{"formula": "thermal atomic layer deposition of molybdenum on Mo(110) from bis(cyclopentadienyl)molybdenum dichloride and then Zn(C₂H₅)₂", "case": "doses: 10 Pa for 2 s then 100 Pa for 10 s, with 5 s purges", "xc": "a mean-field microkinetic model on r²SCAN+rVV10//rev-vdW-DF2 (worse than guessing on published processes)", "remark": "this model missed its lab check; the precursor already loosens a ligand as it lands; the model has no sink for the precursor's carbon, so any that stays limits growth; the cycles deposit an excess of the co-reactant's metal, with solid C favoured; not yet steady", "net growth per cycle of molybdenum at a deposition temperature of 100 °C [atoms/nm²]": 0.00}